Compound, Space group, Theory, Remark, Result
CsLiTiF6, P312, DFT-r2SCAN, without LO-TO splitting, top optical phonon 614 cm⁻¹
MgCd2O3, Cc, DFT-PBEsol, -, calculated band gap 0.6 eV